Computed values

Cu6 cluster adsorbed on Si(110) with 1 ML H (H to top Si atom ratio of 1:1) / r2SCAN+rVV10 (remark: this method missed its lab check; reactions weren't searched for, so a lower one may exist) / energy of the surface-bond-breaking configuration relative to the lowest-energy intact configuration: -3.54 eV
2-atom Ti cluster on the unpassivated (001) surface of β-Mo2N-type tetragonal W2N / DFT (PBEsol) (remark: the surface is metastable, as it has a lower form; the same calculation in r2SCAN+rVV10 missed its lab check; reactions weren't searched for, so a lower one may exist) / energy of the surface-bond-breaking configuration relative to the lowest-energy intact configuration: -1.22 eV
cluster of 6 Cu atoms on a single layer of 1T-SnS2 / r2SCAN+rVV10 (remark: this method missed its lab check; reactions weren't searched for, so a lower one may exist) / energy of the surface-bond-breaking configuration relative to the lowest-energy intact configuration: -3.68 eV
cluster of 5 Co atoms on a single layer of 1T-PtSe2 / r2SCAN+rVV10 (remark: this method missed its lab check; reactions weren't searched for, so a lower one may exist) / energy of the surface-bond-breaking configuration relative to the lowest-energy intact configuration: -6.11 eV
adsorbed Mo cluster of size n = 6 on Ag(111) / r2SCAN+rVV10 (remark: this method missed its lab check; reactions weren't searched for, so a lower one may exist) / energy of the surface-bond-breaking configuration relative to the lowest-energy intact configuration: -0.44 eV
adsorbed rhodium cluster of 6 atoms on clean distorted cubic TaN(100) / DFT (PBEsol) (remark: a soft, vacancy-free slab, unlike the real crystal; the same calculation in r2SCAN+rVV10 missed its lab check; reactions weren't searched for, so a lower one may exist) / energy of the surface-bond-breaking configuration relative to the lowest-energy intact configuration: -0.51 eV
adsorbed Ti cluster of size n = 6 on Cu(100) / r2SCAN+rVV10 (remark: this method missed its lab check; reactions weren't searched for, so a lower one may exist) / energy of the surface-bond-breaking configuration relative to the lowest-energy intact configuration: -0.43 eV
2-atom Al cluster on α-SiO2(101) (cristobalite) with a surface F density of 4.9 nm⁻² / r2SCAN+rVV10 (remark: this method missed its lab check; reactions weren't searched for, so a lower one may exist) / energy of the surface-bond-breaking configuration relative to the lowest-energy intact configuration: -1.49 eV
W_4 cluster on monolayer MoSe2 / r2SCAN+rVV10 (remark: this method missed its lab check; reactions weren't searched for, so a lower one may exist) / energy of the surface-bond-breaking configuration relative to the lowest-energy intact configuration: -1.13 eV
5-atom Ru cluster on TiN(111), with a full layer of O in the places of the next N, and H on one O in three / r2SCAN+rVV10 (remark: an idealized termination; this method missed its lab check; reactions weren't searched for, so a lower one may exist) / energy of the surface-bond-breaking configuration relative to the lowest-energy intact configuration: -1.78 eV
2-atom Cu cluster on Ru(0001), with a full layer of H in fcc hollows / r2SCAN+rVV10 (remark: this method missed its lab check; reactions weren't searched for, so a lower one may exist) / energy of the surface-bond-breaking configuration relative to the lowest-energy intact configuration: -0.75 eV
a 3-atom Cu cluster on bare Ge(100), with buckled dimers (p(2×2)) / r2SCAN+rVV10 (remark: this method missed its lab check; reactions weren't searched for, so a lower one may exist) / energy of the surface-bond-breaking configuration relative to the lowest-energy intact configuration: -0.01 eV
a 4-atom Ta cluster on Ir(111) / r2SCAN+rVV10 (remark: this method missed its lab check; reactions weren't searched for, so a lower one may exist) / energy of the surface-bond-breaking configuration relative to the lowest-energy intact configuration: -2.42 eV
cluster of 3 Co atoms on a single layer of 1T-HfS2 / r2SCAN+rVV10 (remark: this method missed its lab check; reactions weren't searched for, so a lower one may exist) / energy of the surface-bond-breaking configuration relative to the lowest-energy intact configuration: -0.38 eV
adsorbed Ta cluster of size n = 5 on Al(111) / r2SCAN+rVV10 (remark: this method missed its lab check; reactions weren't searched for, so a lower one may exist) / energy of the surface-bond-breaking configuration relative to the lowest-energy intact configuration: -3.01 eV
Ta_4 cluster on monolayer MoS2 / r2SCAN+rVV10 (remark: this method missed its lab check; reactions weren't searched for, so a lower one may exist) / energy of the surface-bond-breaking configuration relative to the lowest-energy intact configuration: -4.96 eV